Simulation summary

We ran r2SCAN+rVV10 and r2SCAN on C₄H₁₂BKO₁₂Sr (P1) (remark: signs depend on the cell's orientation) and found that its piezoelectric coefficient d11 is -0.3 pC/N, its piezoelectric coefficient d12 is -5.4 pC/N, its piezoelectric coefficient d13 is 5.9 pC/N, its piezoelectric coefficient d14 is -9.5 pC/N, its piezoelectric coefficient d15 is -5.8 pC/N and its piezoelectric coefficient d16 is -7.9 pC/N. We ran DFT (r2SCAN) on La₅InS₈ (I-4) (remark: signs depend on the cell's orientation) and found that its piezoelectric coefficient d14 is -20.3 pC/N, its piezoelectric coefficient d15 is -19.5 pC/N, its piezoelectric coefficient d31 is 1.7 pC/N and its piezoelectric coefficient d36 is -23.1 pC/N. We ran DFT (r2SCAN) on Ca₅Zr₃F₂₂ (P2₁2₁2) (remark: signs depend on the cell's orientation) and found that its piezoelectric coefficient d14 is -0.7 pC/N, its piezoelectric coefficient d25 is 3.6 pC/N and its piezoelectric coefficient d36 is 0.5 pC/N. When Ga₂SnTe (I-42d) is calculated with r2SCAN+rVV10 and r2SCAN (remark: signs depend on the cell's orientation), the piezoelectric coefficient d14 is 10.9 pC/N and the piezoelectric coefficient d36 is 10.4 pC/N. We ran r2SCAN+rVV10 and r2SCAN on CdZnTe₂ (P-4m2) (remark: signs depend on the cell's orientation) and found that its piezoelectric coefficient d15 is -1.6 pC/N and its piezoelectric coefficient d31 is -0.3 pC/N. When BaSrAs₂ (P-62m) is calculated with r2SCAN+rVV10 and r2SCAN (remark: signs depend on the cell's orientation), the piezoelectric coefficient d11 is -4.9 pC/N. When Zn₃Al₂SeS₅ (R3) is calculated with DFT (r2SCAN) (remark: signs depend on the cell's orientation), the piezoelectric coefficient d11 is 0.2 pC/N, the piezoelectric coefficient d14 is 0.9 pC/N, the piezoelectric coefficient d15 is -4.9 pC/N, the piezoelectric coefficient d22 is -0.1 pC/N, the piezoelectric coefficient d31 is -1.2 pC/N and the piezoelectric coefficient d33 is 1.8 pC/N. We ran r2SCAN+rVV10 and r2SCAN on In₇S₁₀ (R32) (remark: signs depend on the cell's orientation) and found that its piezoelectric coefficient d11 is 9.5 pC/N and its piezoelectric coefficient d14 is -0.3 pC/N. We ran r2SCAN+rVV10 and r2SCAN on BaAg₂SiSe₃S (P1) (remark: signs depend on the cell's orientation) and found that its piezoelectric coefficient d31 is -2.9 pC/N, its piezoelectric coefficient d32 is 3.6 pC/N, its piezoelectric coefficient d33 is 0.8 pC/N, its piezoelectric coefficient d34 is 0.4 pC/N, its piezoelectric coefficient d35 is -3.6 pC/N and its piezoelectric coefficient d36 is -1.2 pC/N. We ran DFT (r2SCAN) on ZnSiAsP (Cc) (remark: signs depend on the cell's orientation) and found that its piezoelectric coefficient d11 is -0.6 pC/N, its piezoelectric coefficient d12 is 0.0 pC/N, its piezoelectric coefficient d13 is 0.2 pC/N, its piezoelectric coefficient d15 is 0.5 pC/N, its piezoelectric coefficient d24 is -0.5 pC/N and its piezoelectric coefficient d26 is 0.3 pC/N. We ran DFT (r2SCAN) on HfZr₃O₈ (P1) (remark: signs depend on the cell's orientation) and found that its piezoelectric coefficient d21 is 2.6 pC/N, its piezoelectric coefficient d22 is 1.8 pC/N, its piezoelectric coefficient d23 is 3.7 pC/N, its piezoelectric coefficient d24 is 0.5 pC/N, its piezoelectric coefficient d25 is 0.3 pC/N and its piezoelectric coefficient d26 is 2.3 pC/N. When AgCuCdSiS4 (I-4) is calculated with DFT (r2SCAN) (remark: signs depend on the cell's orientation), the piezoelectric coefficient d14 is 10.6 pC/N, the piezoelectric coefficient d15 is -1.6 pC/N, the piezoelectric coefficient d31 is -0.2 pC/N and the piezoelectric coefficient d36 is 7.4 pC/N.